Computed values

crystal & space group & functional & remark & result \\
\hline
lanthanum ruthenium silicide (La$_{2}$Ru$_{12}$Si$_{7}$) & No. 174 & r2SCAN & - & absorption of a small sphere in water (400 to 700 nm) 14 μm²/μm³; absorption of a small sphere in water (700 to 1350 nm) 4.7 μm²/μm³ \\
strontium gold tin germanide (Sr$_{2}$Au$_{4}$SnGe$_{3}$) & No. 115 & r2SCAN & - & reflectance (450 nm) 47 %; reflectance (550 nm) 45 %; reflectance (633 nm) 52 %; reflectance (650 nm) 54 % \\
YAu2Al & R-3m & r2SCAN & - & resistivity times mean free path along worst axis 14.4 ×10⁻¹⁶ Ω m² \\
VMnFe$_{2}$ intermetallic & No. 123 & r2SCAN & - & plasma frequency 4.26 eV; rms Fermi velocity 3.46 ×10⁵ m/s; resistivity times mean free path 10.1 ×10⁻¹⁶ Ω m²; lowest plasma frequency 4.18 eV; highest plasma frequency 4.41 eV; resistivity times mean free path along best axis 9.02 ×10⁻¹⁶ Ω m² \\
Nd$_3$CBr$_5$ & P$\bar{1}$, No. 2 & r2SCAN+rVV10 & 4f levels left out & energy above hull 0.0 meV/atom; density 5.17 g/cm³ \\
yttrium plutonium fluoride (YPu$_{2}$F$_{11}$) & No. 72 & r2SCAN+U & - & formation energy -4.02 eV per atom \\
rubidium mercury ruthenium bromide (RbHgRuBr$_{6}$) & No. 149 & r2SCAN+rVV10 & - & electron effective mass 4.10 electron masses \\
Ba20RhRu11O48 & Pm & r2SCAN & - & electrons per atom (filled shells, O 2p) 5.0; band centre from the Fermi level (filled shells, O 2p) -3.58 eV \\
La$_{2}$InGa$_{2}$ intermetallic & No. 127 & r2SCAN & - & electrons per atom (filled shells, La 5d) 2.1; band centre from the Fermi level (filled shells, La 5d) -1.67 eV; electrons per atom (filled shells, La 4f) 0.1; band centre from the Fermi level (filled shells, La 4f) -1.05 eV; electrons per atom (filled shells, In 5s) 1.1; band centre from the Fermi level (filled shells, In 5s) -5.40 eV \\
Na2NpCl5 & Cmcm & r2SCAN+rVV10 & - & formation energy -2.23 eV per atom \\
C$_{20}$H$_{20}$Br$_{2}$CuN$_{4}$O$_{4}$ & No. 2 & r2SCAN+rVV10 & - & energy above hull 206 meV/atom; cohesive energy 4.91 eV/atom; density 1.97 g/cm³ \\
orthorhombic triiron boride & - & r2SCAN & - & plasma frequency 4.01 eV; rms Fermi velocity 3.75 ×10⁵ m/s; resistivity times mean free path 14.4 ×10⁻¹⁶ Ω m²; lowest plasma frequency 3.94 eV; highest plasma frequency 4.12 eV; resistivity times mean free path along best axis 13.6 ×10⁻¹⁶ Ω m² \\
Mg2TiRh4Ga & P4/mmm & r2SCAN & - & plasma frequency 4.15 eV; rms Fermi velocity 6.23 ×10⁵ m/s; resistivity times mean free path 19.6 ×10⁻¹⁶ Ω m²; lowest plasma frequency 3.95 eV; highest plasma frequency 4.52 eV; resistivity times mean free path along best axis 17.2 ×10⁻¹⁶ Ω m² \\
Mn2Rh3Zn & Cmmm & r2SCAN & - & elastic constant (C44) 113 GPa; elastic constant (C55) 115 GPa; elastic constant (C66) 37.6 GPa \\
ClGaGe & No. 63 & r2SCAN+rVV10 & - & hole density of states mass 0.77 m_e; effective density of valence states at 300 K 1.7e+19 per cm³; distance to the next valence band 1.04 eV \\
Ca$_{3}$ZnIn$_{12}$ intermetallic & No. 123 & r2SCAN & - & colour CIELAB (L*) 94; colour CIELAB (a*) 0.00; colour CIELAB (b*) 2; colour CIELAB (C*) 2 \\